Computed values

At the RPA+ on HSE06's orbitals level, Si migration by the interstitial mechanism in Al2O3 (corundum, charge 0) (remark: this method missed its lab check) shows a ΔEm for migration in the (0 0 1) plane of 2.15 eV.
According to r²SCAN, Ru migration by the interstitial mechanism in BN (F-43m) (zinc-blende, charge +1, unpaired electrons: 1) has a 3D migration energy barrier Em of 2.30 eV.
At the r²SCAN level, interstitial H (H_i) diffusion in monoclinic HfO2 (charge state +1) shows a ΔEm for migration in the (1 0 0) plane of 0.53 eV and a three-dimensional diffusion barrier (upper limit) of 1.46 eV.
At the r²SCAN level, interstitial Ca (Ca_i) diffusion in 4H-CSi (charge state +2) shows a ΔEm for migration in the (0 0 1) plane of 2.72 eV and a three-dimensional diffusion barrier (upper limit) of 3.16 eV.
At the CCSD(T) embedded in RPA+ level, interstitial B (B_i) diffusion in bixbyite O3Sc2 (charge state +3) (remark: this method missed its lab check) shows an energy barrier for migration in three dimensions of 2.22 eV.
According to RPA+ on HSE06's orbitals, F migration by the interstitial mechanism in La2O3 (hexagonal, charge -1) (remark: this method missed its lab check) has a ΔEm for migration in the (0 0 1) plane of 1.42 eV.
According to r2SCAN on a learned potential's paths, La migration by the vacancy mechanism in orthorhombic LaYO3 (Pnma) (charge: 3, path: the easiest) has a migration energy of 3.12 eV.
At the r²SCAN level, interstitial Br (Br_i) diffusion in zinc-blende SeZn (charge state +1) shows a 3D migration energy barrier Em of 0.66 eV.
At the HSE06 on a learned potential's paths level, interstitial Ca (Ca_i) diffusion in scheelite-type CaO4W (ion charge: 2, path: the easiest) shows a migration energy of 0.41 eV.
At the RPA+ on HSE06's orbitals level, interstitial Ge (Ge_i) diffusion in diamond-cubic C (charge state 0, unpaired electrons: 2) (remark: If the spin changes on the way, to 0 unpaired electrons, the barrier in r2SCAN could be as low as 7.22 eV, or lower if opposite spins part; If the spin changes on the way, to 0 unpaired electrons, the barrier in HSE06 could be as low as 7.20 eV, or lower if opposite spins part; The program warned of lost_moment) shows an energy barrier for migration in three dimensions of 7.93 eV.
According to HSE06 on a learned potential's paths, vacancy-mediated Bi self-diffusion in beta-Bi2O3 (ion charge: 3, path: the easiest) has a migration energy of 0.91 eV.
According to r²SCAN, Ge migration by the interstitial mechanism in WSe2 (P63/mmc) (bulk 2H, charge 0, unpaired electrons: 2) (remark: r2SCAN's barrier changed by -0.14 eV from the smaller supercell to the larger, so it may not be converged in the cell's size; If the spin changes on the way, to 0 unpaired electrons, the barrier in r2SCAN could be as low as 0.63 eV; If the spin changes on the way, to 0 unpaired electrons, the barrier in HSE06 could be as low as 0.56 eV) has a ΔEm for migration in the (0 0 1) plane of 0.78 eV and a three-dimensional diffusion barrier (upper limit) of 2.39 eV.
According to HSE06 on a learned potential's paths, vacancy-mediated Ge self-diffusion in ordered Ge0.75Si0.25 (P-4m2) (path: the easiest) has a migration energy of 0.36 eV.
At the HSE06 level, interstitial Pd (Pd_i) diffusion in ordered zinc-blende In0.5Ga0.5As (charge state 0) shows a ΔEm for migration in the (0 0 1) plane of 0.20 eV.
According to r²SCAN, interstitial Zr (Zr_i) diffusion in zinc-blende SZn (charge state +2) has a 3D migration energy barrier Em of 0.74 eV.
At the r²SCAN level, interstitial N (N_i) diffusion in zinc-blende AlAs (charge state 0, unpaired electrons: 1) shows a 3D migration energy barrier Em of 1.71 eV.